Calculated properties

crystal  symmetry  method  calculated minimum vertical gap between the valence and conduction bands [eV]
KFeS2  P21/c  r2SCAN  1.25
NaAg3O2  Ibam  HSE06  1.79